crystal  case  functional  remark  gallium-71 quadrupolar coupling C_Q [MHz]
amorphous InGaZnO4 (cooled at 3 K/ps)  Ga atom (bonded to 4 O; 3.51 Å from the defect) at an O vacancy (charge +2; the missing O was bonded to 2 In and 1 Zn; nearest metals In at 2.2 Å, Zn at 2.5 Å, Ga at 2.9 Å, In at 3.4 Å and Zn at 3.5 Å)  LAK on r²SCAN geometries  such values missed their lab check; a learned potential made the glass  23.9
Ga2O3 in the amorphous phase  Ga atom (bonded to 5 O at 1.89 to 1.99 Å), non-defective cell, melt-quench realization 2  LAK on r²SCAN geometries  such values missed their lab check; a learned potential made the glass  13.9